Task: estimate the r²SCAN result for the (100) surface of CrP2 (space group C2/m) (10.6 Å film).
Answer: average nearest-neighbor distance 2.304 Å, slab thickness d between the centres of the outermost atoms 8.919 Å and separation of the closest pair of atoms 2.229 Å

Task: estimate the r²SCAN result for the AgO4Ru (010) surface (space group P-1) (9.6 Å thin film).
Answer: average nearest-neighbor distance 1.804 Å, slab thickness d between the centres of the outermost atoms 8.617 Å and separation of the closest pair of atoms 1.401 Å